Simulation summary

Task: estimate the HSE06 result for interstitial H near the interface of amorphous HfO2 on amorphous InGaZn4O7 (3.4 Å into the amorphous InGaZn4O7 from interface 1, bonded to 1 O at charge +1, bonded to 2 Zn at charge -1) (remark: one site in one model; one charge is only metastable; the glass itself may hold the carrier; this method missed its lab check; includes rebonding).
Answer: configuration-coordinate difference ΔQ between the +1 and -1 charge states 15.8 amu^½ Å

Task: estimate the DD-r2SCAN result for an Ag_i center in monoclinic HfO2 (P21/c, #14) (net spin moment: 1 μB for charge +2, 0 μB for charge +1).
Answer: configuration-coordinate difference ΔQ between the q = +2 and q = +1 equilibrium geometries 8.45 amu^½ Å and maximum atomic displacement between charge states +2 and +1 0.72 Å

Q: What does HISS give for substitutional vanadium on the Si site in 4H-SiC (quasi-cubic Si site, spin moment 0 μB in charge state +1 and 1 μB in charge state 0)?
A: The configuration-coordinate difference ΔQ between the q = +1 and q = 0 equilibrium geometries is 0.63 amu^½ Å and the maximum atomic displacement between charge states +1 and 0 is 0.06 Å.

Q: What does HISS give for a Sb_N center in beta-Si3N4 (3-fold Si-coordinated N site, mean distance 1.74 Å, total magnetic moment 0 μB for q = +2 and 1 μB for q = +1, metastable configuration for q = +2) (remark: it has rearranged away from the named sites; one charge is never the lowest (negative U))?
A: The configuration-coordinate difference ΔQ between the q = +2 and q = +1 equilibrium geometries is 2.70 amu^½ Å and the maximum atomic displacement between charge states +2 and +1 is 0.20 Å.

Q: What does DD-r2SCAN give for a Pt_Ga center in GaN (net spin moment: 1 μB for charge +2, 2 μB for charge +1)?
A: The configuration-coordinate difference ΔQ between the q = +2 and q = +1 equilibrium geometries is 2.07 amu^½ Å and the maximum atomic displacement between charge states +2 and +1 is 0.13 Å.

Q: What does HISS give for a V_O center in hexagonal La2O3 (4-fold La-coordinated O site, mean distance 2.39 Å, total magnetic moment 0 μB for q = +2 and 1 μB for q = +1, metastable configuration for q = +1)?
A: The configuration-coordinate difference ΔQ between the q = +2 and q = +1 equilibrium geometries is 3.67 amu^½ Å and the maximum atomic displacement between charge states +2 and +1 is 0.20 Å.

Task: estimate the DD-r2SCAN result for vanadium (V, which isn't a vacancy) on Si's site in diamond cubic Si (Fd-3m) (net spin 1 μB at charge 0 and 2 μB at charge -1) (remark: the spin is unsure).
Answer: configuration-coordinate difference ΔQ between the q = 0 and q = -1 equilibrium geometries 0.64 amu^½ Å and maximum atomic displacement between charge states 0 and -1 0.03 Å

Q: What does r2SCAN give for a Pd_Si center in alpha-quartz SiO2 (overall spin moment 1 μB when the defect charge is -1, 0 μB when it is -2, metastable arrangement when it is -2) (remark: a lower state was found)?
A: The configuration-coordinate difference ΔQ between the q = -1 and q = -2 equilibrium geometries is 9.64 amu^½ Å and the maximum atomic displacement between charge states -1 and -2 is 1.11 Å.